Simulation summary

Within r2SCAN meta-GGA, Al₂Pt₃Hf₃ (space group P6₃/mcm) is found to have a volume of 17.5 Å³ per atom.
Within r2SCAN meta-GGA, EuGeO₄H₂ (space group I4̄2d) is found to have a volume of 11.2 Å³ per atom.